First-principles data

Q: What does r²SCAN give for Zr2AgIn5 [Pbam]?
A: The per-atom electron population of the occupied Zr(4d) states is 3.3, the band center ε_4d − EF of occupied Zr states is -2.09 eV, the per-atom electron population of the occupied Ag(4d) states is 9.7, the band center ε_4d − EF of occupied Ag states is -5.40 eV, the per-atom electron population of the occupied In(5s) states is 1.1 and the band center ε_5s − EF of occupied In states is -6.19 eV.

Q: What does r²SCAN give for Zn8CuRh2 [Immm, no. 71]?
A: The per-atom electron population of the occupied Rh(4d) states is 8.9, the band center ε_4d − EF of occupied Rh states is -2.45 eV, the per-atom electron population of the occupied Cu(3d) states is 9.8, the band center ε_3d − EF of occupied Cu states is -3.52 eV, the per-atom electron population of the occupied Zn(3d) states is 10 and the band center ε_3d − EF of occupied Zn states is -7.59 eV.

Task: estimate the r²SCAN result for ZnPt5Te [P4/mmm, no. 123].
Answer: per-atom electron population of the occupied Te(5p) states 4.0 and band center ε_5p − EF of occupied Te states -5.73 eV

Q: What does r²SCAN give for Y2Cu3Al9 [C2/c]?
A: The per-atom electron population of the occupied Y(4d) states is 2.6, the band center ε_4d − EF of occupied Y states is -2.53 eV, the per-atom electron population of the occupied Cu(3d) states is 9.7, the band center ε_3d − EF of occupied Cu states is -4.46 eV, the per-atom electron population of the occupied Al(3p) states is 2.2 and the band center ε_3p − EF of occupied Al states is -4.12 eV.

Task: estimate the r2SCAN+rVV10 result for C16H32N4O8S2 [P-1].
Answer: per-atom electron population of the occupied C(2p) states 2.9, centroid of the occupied C 2p PDOS (E_VBM = 0) -4.57 eV, per-atom electron population of the occupied H(1s) states 0.6, centroid of the occupied H 1s PDOS (E_VBM = 0) -5.56 eV, per-atom electron population of the occupied O(2p) states 4.9 and centroid of the occupied O 2p PDOS (E_VBM = 0) -3.03 eV

Task: estimate the r²SCAN result for Zr5Ge2Sb [I4/mcm, no. 140].
Answer: per-atom electron population of the occupied Sb(5s) states 1.4, band center ε_5s − EF of occupied Sb states -10.10 eV, per-atom electron population of the occupied Sb(5p) states 3.6 and band center ε_5p − EF of occupied Sb states -3.50 eV

Task: estimate the r²SCAN result for RhCoZr6 [I4/mmm, no. 139].
Answer: per-atom electron population of the occupied Zr(4d) states 3.1, band center ε_4d − EF of occupied Zr states -1.62 eV, per-atom electron population of the occupied Co(3d) states 7.8, band center ε_3d − EF of occupied Co states -2.36 eV, per-atom electron population of the occupied Rh(4d) states 8.3 and band center ε_4d − EF of occupied Rh states -3.25 eV

Task: estimate the r2SCAN+rVV10 result for C18H16Cl2N2O2 [P-1].
Answer: per-atom electron population of the occupied C(2p) states 2.7, centroid of the occupied C 2p PDOS (E_VBM = 0) -4.71 eV, per-atom electron population of the occupied H(1s) states 0.7, centroid of the occupied H 1s PDOS (E_VBM = 0) -6.02 eV, per-atom electron population of the occupied O(2p) states 4.7 and centroid of the occupied O 2p PDOS (E_VBM = 0) -2.99 eV

Task: estimate the r²SCAN result for ZnRaO2 [P3121, no. 152].
Answer: per-atom electron population of the occupied Zn(3d) states 9.9, centroid of the occupied Zn 3d PDOS (E_VBM = 0) -4.84 eV, per-atom electron population of the occupied O(2p) states 5.4 and centroid of the occupied O 2p PDOS (E_VBM = 0) -1.69 eV

Task: estimate the r²SCAN result for BiCo6Y12 [Im-3, no. 204].
Answer: per-atom electron population of the occupied Y(4d) states 2.1, band center ε_4d − EF of occupied Y states -1.54 eV, per-atom electron population of the occupied Co(3d) states 7.9, band center ε_3d − EF of occupied Co states -1.80 eV, per-atom electron population of the occupied Bi(6s) states 1.6 and band center ε_6s − EF of occupied Bi states -11.34 eV

Q: What does r²SCAN give for Zr4TiIn5 [P4/mmm]?
A: The per-atom electron population of the occupied In(5p) states is 2.3 and the band center ε_5p − EF of occupied In states is -2.89 eV.

Q: What does r2SCAN+rVV10 give for Au2AgTe4 [I41/a, no. 88]?
A: The per-atom electron population of the occupied Te(5p) states is 4.3 and the band center ε_5p − EF of occupied Te states is -3.10 eV.